DFT results

compound & space group & functional & remark & mixing enthalpy with respect to Cm MgCu2SiSe3Te and Cm CaCu2SiSe3Te [meV/atom] \\
\hline
CaMgCu4Si2Se6Te2 & Cm & PBEsol+D3(BJ) & doubtful: it includes the strain energy of another functional's geometry & 9.676 \\